A15 Mo3Os (Pm-3n) was studied in DFT-r2SCAN, where its mean density of states in a window of roughly ±0.2 eV centred on EF equals 0.966 states/eV per atom.

fcc NbH₂ was studied in RPBE, where its mean density of states in a window of roughly ±0.2 eV centred on EF equals 0.325 states/eV per atom, its average Fermi velocity equals 5.507 10⁵ m/s, its intraband plasma frequency ωp (isotropic average) equals 5.994 eV and its orientationally averaged ρλ figure of merit equals 8.104 10⁻¹⁶ Ω m².

Within DFT-PBEsol, Ti₂AlCu (P4mm, tetragonal) (on the lattice of Ti2RuCu) (remark: doubtful: the average over energy may be far from the value at the Fermi level itself, and can even change the other way) is found to have a mean density of states in a window of roughly ±0.2 eV centred on EF of 1.002 states/eV per atom.

Within rVV10, A15 Nb3Sn (Pm-3n) is found to have a mean density of states in a window of roughly ±0.2 eV centred on EF of 1.456 states/eV per atom.

Within BLYP, NbC (P6₃/mmc, hexagonal) (on the lattice of NbN) is found to have a mean density of states in a window of roughly ±0.2 eV centred on EF of 0.598 states/eV per atom.

Within rSCAN, Ag₂H (P3̄m1, trigonal) is found to have a mean density of states in a window of roughly ±0.2 eV centred on EF of 0.122 states/eV per atom.

Within optB88-vdW, B2 YMg (Pm3̄m, cubic) is found to have a mean density of states in a window of roughly ±0.2 eV centred on EF of 1.251 states/eV per atom and an average Fermi velocity of 2.885 10⁵ m/s.

Within DFT-PBEsol, L12 YPt3 (Pm-3m) is found to have a mean density of states in a window of roughly ±0.2 eV centred on EF of 0.665 states/eV per atom, an average Fermi velocity of 4.139 10⁵ m/s, an intraband plasma frequency ωp (isotropic average) of 4.987 eV and an orientationally averaged ρλ figure of merit of 10.08 10⁻¹⁶ Ω m².

Within DFT-PBE, AlPt (Pm3̄m, cubic) (on the lattice of ScPt) is found to have a mean density of states in a window of roughly ±0.2 eV centred on EF of 0.407 states/eV per atom.

CuAl₅ (P2/m, monoclinic) (on the lattice of AgAl5) was studied in DFT-PBE, where its mean density of states in a window of roughly ±0.2 eV centred on EF equals 0.385 states/eV per atom.

Nb₂ZrTiN₄ (P4mm, tetragonal) was studied in r2SCAN+SOC, where its mean density of states in a window of roughly ±0.2 eV centred on EF equals 0.418 states/eV per atom.

Within DFT-r2SCAN, AgAl (Pmmn, orthorhombic) is found to have a mean density of states in a window of roughly ±0.2 eV centred on EF of 0.217 states/eV per atom, an average Fermi velocity of 9.941 10⁵ m/s, an intraband plasma frequency ωp (isotropic average) of 6.600 eV and an orientationally averaged ρλ figure of merit of 13.63 10⁻¹⁶ Ω m².

TaVMoP₃ (P6̄, hexagonal) was studied in PBE+rVV10L, where its mean density of states in a window of roughly ±0.2 eV centred on EF equals 0.490 states/eV per atom.

Within DFT-r2SCAN, hexagonal WC (P-6m2) is found to have a mean density of states in a window of roughly ±0.2 eV centred on EF of 0.129 states/eV per atom, an intraband plasma frequency ωp (isotropic average) of 3.155 eV, an in-plane Drude plasma frequency of 3.183 eV, a c-axis unscreened plasma energy of 3.098 eV, an orientationally averaged ρλ figure of merit of 27.70 10⁻¹⁶ Ω m² and a (ρλ)_ab of 26.15 10⁻¹⁶ Ω m².

Within DFT-PBEsol, NiCuSn₂ (P3̄m1, trigonal) is found to have a mean density of states in a window of roughly ±0.2 eV centred on EF of 0.385 states/eV per atom, an average Fermi velocity of 8.651 10⁵ m/s, an intraband plasma frequency ωp (isotropic average) of 7.050 eV, an in-plane Drude plasma frequency of 7.576 eV, a c-axis unscreened plasma energy of 5.857 eV and an orientationally averaged ρλ figure of merit of 9.404 10⁻¹⁶ Ω m².

Within DFT-r2SCAN, fcc Cu is found to have a mean density of states in a window of roughly ±0.2 eV centred on EF of 0.286 states/eV per atom, an average Fermi velocity of 11.39 10⁵ m/s, an intraband plasma frequency ωp (isotropic average) of 9.249 eV and an orientationally averaged ρλ figure of merit of 6.585 10⁻¹⁶ Ω m². In the lab, it shows a plasma energy of 8.7 eV (Drude fit with constant interband permittivity).